DFT results

DFT (PBEsol) run on Ir3La8SeTe4 (space group R-3m), neutral missing Ir atom (VIr), supercell of 32 atoms finished: mean density of states in a window of roughly ±0.4 eV centred on E_F = 0.784 states/eV per atom
HSE12 run on HfTaPd6 (space group P63/mmc), neutral Hf vacancy, 48-atom cell finished: mean density of states in a window of roughly ±0.4 eV centred on E_F = 0.218 states/eV per atom
DFT (PBEsol) run on Al3Sc2Zn (space group R-3m), Nb replacing Sc (NbSc), sublattice concentration 1/8 finished: mean density of states in a window of roughly ±0.4 eV centred on E_F = 0.643 states/eV per atom
PBEsol+D3(BJ)-ATM run on Al8Hf2Ir (space group P4/mmm) finished: mean density of states in a window of roughly ±0.4 eV centred on E_F = 0.363 states/eV per atom
DFT (r2SCAN) run on Ba4SrCa2 (space group R-3m), Ta substituting for Ca, 12.5% Ta finished: mean density of states in a window of roughly ±0.4 eV centred on E_F = 1.363 states/eV per atom
DFT (PBEsol) run on AlCoIrMg (space group F-43m), Rh replacing Co (RhCo), sublattice concentration 1/8 finished: mean density of states in a window of roughly ±0.4 eV centred on E_F = 0.750 states/eV per atom
DFT (r2SCAN) run on TiNbWN3 (space group P3m1), neutral Nb-on-Ti antisite, 24-atom cell finished: mean density of states in a window of roughly ±0.4 eV centred on E_F = 0.173 states/eV per atom
MS-PBEl run on CoNbP (space group P31m), neutral missing Co atom (VCo), supercell of 27 atoms finished: mean density of states in a window of roughly ±0.4 eV centred on E_F = 0.722 states/eV per atom
r²SCAN+SOC run on NiBi2 (space group Pa-3), Pb substituting for Bi, 1 in 16 finished: mean density of states in a window of roughly ±0.4 eV centred on E_F = 0.558 states/eV per atom
r²SCAN+rVV10 run on C2N3Nb4W (space group P3m1), F replacing C (FC) (site 1 of 2), sublattice concentration 1/8 finished: mean density of states in a window of roughly ±0.4 eV centred on E_F = 0.250 states/eV per atom
DFT (PBEsol) run on AuIrV6 (space group Pm-3), neutral missing Au atom (Va_Au), supercell of 32 atoms finished: mean density of states in a window of roughly ±0.4 eV centred on E_F = 1.121 states/eV per atom
TM run on AuPt2Sc3 (space group P4/mmm), neutral Pt-on-Au antisite defect (PtAu), supercell of 24 atoms finished: mean density of states in a window of roughly ±0.4 eV centred on E_F = 0.640 states/eV per atom